Simulation summary

the reaction HCOOH* → HCO* + OH* on Mo(110) precovered with 10.7 O per nm², 1.12 nm² cell
functional: optB88-vdW//rev-vdW-DF2
remark: the same calculation in rev-vdW-DF2 missed its lab check on clean surfaces' barriers; the layer has a lower arrangement that the search missed; the barrier may be far too high, as the path may not begin at the reactant's lowest pose; counts from the reactant's rearranged layer; the top may be too high, as its layer is in a higher form than the reactant's; any barrier to entering the layer is left out
apparent activation barrier, referenced to the gas-phase reactant: -0.65 eV

reaction RuCp2* → Ru(cyclo[CCHCHCHCH])(Cp)* + H* on Ru(10-15) precovered with 1.8 (Cp) per nm², periodic surface cell of 1.69 square nanometres
functional: optB88-vdW//rev-vdW-DF2
remark: the same calculation in rev-vdW-DF2 missed its lab check on clean surfaces' barriers
apparent activation barrier, referenced to the gas-phase reactant: -2.06 eV

dissociation of adsorbed RhH(CO)4 into adsorbed Rh(CO)4 and H on NH-precovered Rh(111) (6.0 NH per nm²), periodic surface cell of 1.01 square nanometres
functional: optB88-vdW//rev-vdW-DF2
remark: the same calculation in rev-vdW-DF2 missed its lab check on clean surfaces' barriers; the layer rearranges into a higher form than its reference, and a lower one may exist; the top lies below the separated reactants or products
apparent activation barrier, referenced to the gas-phase reactant: -2.91 eV